First-principles data

[MACE-MPA-0 (machine-learned potential)] YAl3O6 [C2/m]: enthalpy of formation = -3.21 eV per atom